Simulation summary

With HSE06, we obtain for wurtzite GaN with Ca on 4.17% of the cation sites and Ge on 4.17% of the cation sites (stress-free, one quasi-random Ga44Ca2Ge2N48 cell) (remark: not checked against measurements) a lattice parameter a of 3.205 angstrom and a c of 5.202 angstrom.

Calculations on La- and H-doped o-ZrO2 (Pca2₁), La on 3.12% of cation sites and H on 1.56% of anion sites (zero external stress, random alloy modelled by one Zr31LaO63H SQS) with LDA (remark: not checked against measurements) yield a lattice parameter a of 5.222 angstrom, a unit-cell parameter b of 5.033 angstrom and a c of 5.049 angstrom.

Calculations on zincblende Al0.67Sc0.33N containing substitutional Hf (4.17 at.%, cation basis) and C (4.17 at.%, anion basis) (zero external stress, random alloy modelled by one Al30Sc16Hf2C2N46 SQS) with r2SCAN (remark: not checked against measurements) yield a lattice parameter a of 4.570 angstrom.

With HSE06, we obtain for Al- and F-doped o-Hf0.5Zr0.5O2 (Pca2₁), Al on 6.25% of cation sites and F on 3.12% of anion sites (zero external stress, random alloy modelled by one Hf15Zr15Al2O62F2 SQS) (remark: not checked against measurements) a lattice parameter a of 5.274 angstrom, a unit-cell parameter b of 5.021 angstrom and a c of 5.066 angstrom.

Calculations on rock salt AlN with In on 12.5% of the cation sites and Y on 12.5% of the cation sites (stress-free, one quasi-random Al36In6Y6N48 cell) with r2SCAN (remark: not checked against measurements) yield a lattice parameter a of 4.276 angstrom.

With LDA, we obtain for Sr-substituted Zn0.67Mg0.33O in the zinc blende structure, with a Sr cation site fraction of 16.7% (zero external stress, random alloy modelled by one Zn24Mg16Sr8O48 SQS) (remark: not checked against measurements) a lattice parameter a of 4.632 angstrom.

Calculations on AlN:Ca,Sn (12.5 and 12.5 cat%, respectively), layered hexagonal structure with the layers fixed flat (zero external stress, random alloy modelled by one Al36Ca6Sn6N48 SQS) with r2SCAN (remark: not checked against measurements) yield a lattice parameter a of 3.422 angstrom and a c of 4.379 angstrom.

Calculations on rocksalt-structured ZnS with substitutional Cd at a cation fraction of 50% (zero external stress, random alloy modelled by one Zn24Cd24S48 SQS) with r2SCAN+rVV10 (remark: not checked against measurements) yield a lattice parameter a of 5.347 angstrom.

Calculations on polar orthorhombic (Pca21) ZrO2 with Ga on 12.5% of the cation sites and compensating vacancies on 3.12% of the O sites ((111) film at 0% biaxial strain, one quasi-random Zr28Ga4O62 cell) with LDA (remark: not checked against measurements; the polar phase is strongly distorted) yield a lattice parameter a of 5.195 angstrom, a unit-cell parameter b of 4.987 angstrom and a c of 5.047 angstrom.

Calculations on perovskite SrTiO3 with 4 Ca for Sr in 8 formula units (one quasi-random cell, (111) film at -2% biaxial strain, space group P1, pseudocubic axes a ≤ b ≤ c) with r2SCAN+rVV10 (remark: not checked against measurements) yield a lattice parameter a of 3.821 angstrom, a b lattice parameter of 3.827 angstrom, a lattice constant c of 3.835 angstrom and a volume per f.u. of 56.04 Å3.

Calculations on rock salt ZnO with Na on 4.17% of the cation sites and Al on 4.17% of the cation sites (stress-free, one quasi-random Zn44Na2Al2O48 cell) with r2SCAN+rVV10 (remark: not checked against measurements) yield a lattice parameter a of 4.253 angstrom.

With LDA, we obtain for perovskite SrTiO3 with 2 Na for Sr and 2 Nb for Ti in 8 formula units (one quasi-random cell, stress-free, space group Cm, pseudocubic axes a ≤ b ≤ c) (remark: not checked against measurements; functionals give different space groups) a lattice parameter a of 3.853 angstrom, a b lattice parameter of 3.870 angstrom, a lattice constant c of 3.870 angstrom, a volume per f.u. of 57.71 Å3, a mean octahedron–anion–octahedron bond angle of 166.5 ° and a maximum lattice angle deviation from 90° of 0.2 °.

With RPBE, we obtain for CuAl2 (I4/mcm) (C16-type structure) a lattice parameter a of 6.101 angstrom and a lattice constant c of 4.917 angstrom. In the lab, it shows a = 6.06, c = 4.87 Å (θ).

Calculations on Ga-doped rutile TiO2 with 2 Ga replacing Ti and 1 O vacancy per 8 formula units (coherent epitaxial (101) film on IrO2, most stable of the arrangements tested, P1 structure, in the ideal rutile frame) with PBEsol (remark: not checked against measurements; for one orientation of the dopants; the film keeps a shear from its dopants' order) yield a lattice parameter a of 4.629 angstrom, a b lattice parameter of 4.475 angstrom and a lattice constant c of 2.982 angstrom.

With RPBE, we obtain for GaSb (F-43m) (with an isotropic external pressure maintained at 8 GPa) a lattice parameter a of 5.995 angstrom. When GaSb (sphalerite, F-43m) at ambient pressure is measured, a = 6.095 Å (298 K).

Calculations on AlN:Ca,Ti (8.33 and 8.33 cat%, respectively), layered hexagonal structure with the layers fixed flat (in-plane lattice fixed to that of wurtzite (0001) at +3% biaxial strain, one Al40Ca4Ti4N48 special quasirandom structure) with PBEsol (remark: not checked against measurements) yield a lattice parameter a of 3.283 angstrom and a c of 4.327 angstrom.

Calculations on polar orthorhombic (Pca21) Hf0.5Zr0.5O2 with Mg on 6.25% of the cation sites and compensating vacancies on 3.12% of the O sites ((111) film at -2% biaxial strain, one quasi-random Hf15Zr15Mg2O62 cell) with r2SCAN+rVV10 (remark: not checked against measurements) yield a lattice parameter a of 5.188 angstrom, a unit-cell parameter b of 5.020 angstrom and a c of 5.038 angstrom.

Calculations on rock-salt GaN co-doped with 12.5 at.% Be and 12.5 at.% Si (cation basis) (zero external stress, random alloy modelled by one Ga36Be6Si6N48 SQS) with PBEsol (remark: not checked against measurements) yield a lattice parameter a of 4.169 angstrom.

With r2SCAN+rVV10, we obtain for rocksalt-structured GaN with substitutional Cr at a cation fraction of 25% (zero external stress, random alloy modelled by one Ga36Cr12N48 SQS) (remark: not checked against measurements; an electronic state is unsure) a lattice parameter a of 4.202 angstrom.

Calculations on (Ga, Li)-codoped rock-salt MgO (2 Ga and 2 Li replacing Mg, 16 formula units) (most stable configuration found, fully relaxed, P4/mmm symmetry, pseudocubic a ≤ b ≤ c) with LDA (remark: not checked against measurements) yield a lattice parameter a of 4.137 angstrom, a b lattice parameter of 4.152 angstrom, a lattice constant c of 4.152 angstrom and a volume per f.u. of 17.83 Å3.

Calculations on Co-substituted ZnO in the zinc blende structure, with a Co cation site fraction of 16.7% (zero external stress, random alloy modelled by one Zn40Co8O48 SQS) with LDA (remark: not checked against measurements; an electronic state is unsure) yield a lattice parameter a of 4.477 angstrom.

Calculations on NaCl-type GaN with magnesium substituting for 18.8% of the cations and charge-balancing vacancies at 6.25% of the nitrogen positions (zero external stress, random alloy modelled by one Ga39Mg9N45 SQS) with LDA (remark: not checked against measurements) yield a lattice parameter a of 4.228 angstrom.

With r2SCAN, we obtain for AlN:Zn,Zr (8.33 and 8.33 cat%, respectively), layered hexagonal structure with the layers fixed flat (in-plane lattice fixed to that of wurtzite (0001) at -2% biaxial strain, one Al40Zn4Zr4N48 special quasirandom structure) (remark: not checked against measurements) a lattice parameter a of 3.105 angstrom and a c of 4.719 angstrom.

With LDA, we obtain for planar-constrained hexagonal h-ZnO doped with Ce on 2.08% of cation sites and charge-balanced by 2.08% cation vacancies (zero external stress, random alloy modelled by one Zn46CeO48 SQS) (remark: not checked against measurements) a lattice parameter a of 3.369 angstrom and a c of 4.434 angstrom.